First-principles data

1. SrNa2SiTe4 in I-42m: HSE E_f -0.9 eV/atom
2. K3SbTe4 in I-43m: SCAN+rVV10 E_f -0.8 eV/atom
3. In2AlAsSb2 in P3m1: PET-OMat-S (machine-learned potential) E_f -0.2 eV/atom
4. RbKCd2As2 in P-3m1: PET-OMAD-S (machine-learned potential) E_f -0.4 eV/atom
5. TiPd2In in P4/mmm: r2SCAN+D3(BJ)-ATM E_f -0.6 eV/atom
6. InAl3N3Sb in Pm: PET-OMAD-S (machine-learned potential) E_f -0.5 eV/atom
7. MgZn2O3 in Immm: GGA-PBEsol E_f -1.8 eV/atom
8. Ba2Co3S5 in Cmmm: GGA-PBEsol (remark: not the ground state; doubtful: it relaxed to a cell whose proportions differ from the given one's by over 8%) E_f -0.8 eV/atom